1. gas-phase conversion of Ti(NH2)Br3 to Ti(NH2)2Br2 via protonolysis by NH3 with release of HBr: ωB97X-D3(BJ) Ti-N distance (new bond in the first product) 1.85 Å, Ti-N Mayer bond order (new bond in the first product) 1.28, Hirshfeld charge on the Ti in the first product 0.46 e, H-Br distance (new bond in the second product) 1.42 Å, H-Br Mayer bond order (new bond in the second product) 0.99